Task: estimate the HSE06+BSE result for magnesium niobium oxide (Mg$_{3}$Nb$_{2}$O$_{8}$) (space group C2/m, no. 12).
Answer: binding energy E$_{b}$ of the lowest-energy direct exciton 1.726 eV, optical gap (lowest bright exciton) 4.801 eV and refractive index at λ = 589 nm from the Bethe–Salpeter equation 1.957

Task: estimate the SCAN+rVV10 result for ordered Bi$_{2}$Te$_{2}$Se$_{0.5}$S$_{0.5}$ (space group P2/m, no. 10) (remark: doubtful: the gap is so narrow that the bands may be inverted).
Answer: electron effective mass m* 0.08 m_e